At the optB88-vdW level, Nb10CoIr (C2/m) (remark: doubtful: it includes the strain energy of another functional's geometry) shows a mixing enthalpy with respect to Cmmm Nb5Ir and Cmmm Nb5Co of -1.447 meV/atom.